At the r2SCAN level, the fluorine–vacancy complex (F(O)–V(Y)) in bixbyite Y2O3 (most stable configuration of each charge state) (remark: not checked against measurements) shows a defect relaxation volume in charge state -2 at EF = E_VBM of 10.2 Å3, a relaxation volume of the defect with charge -2, electron chemical potential at the CBM of 1.5 Å3, a (dE_f/dε_∥)_min over orientations, (001) biaxial strain, tension positive, q = -2, EF = E_VBM of -111 meV/%, a max. slope of formation energy vs. (001) biaxial tensile strain across orientational variants of the defect, q = -2, EF = VBM of -80 meV/%, a lowest slope of formation energy vs. tensile strain among defect orientations, uniaxial stress along [110], charge -2, Fermi level at the valence band maximum of -79 meV/% and a max ∂E_form/∂ε for [110] uniaxial stress, tension positive, maximum taken over orientations, charge state q = -2, εF = VBM of 11 meV/%. At the r2SCAN+rVV10 level, the reaction Ta(NMe2)5 → C10H29N5Ta* + H* (by C-H scission; Ta(NMe2)5 = pentakis(dimethylamido)tantalum) on clean Cu(111) surface (0.88 nm² supercell) (remark: crowded by its periodic images) shows a dTS(C–H) of the bond cleaved in the reaction of 1.80 Å, a lower bound on the magnitude of the imaginary vibrational frequency at the transition state of 466 cm^-1 and a ZPE(TS) − ZPE(separated reactants) of -0.18 eV.